First-principles data

Calculations on a free-standing (011) film of 8 cation layers cut from polar orthorhombic (Pca21) Hf0.5Zr0.5O2 (polar axis c, Hf and Zr in alternate planes, bare) with HSE06 on r2SCAN+rVV10 geometries (remark: not checked against measurements; it may have no barrier to the lower form; only metastable) yield a vacuum level of the positively polarized surface relative to the negatively polarized surface of -1.86 eV.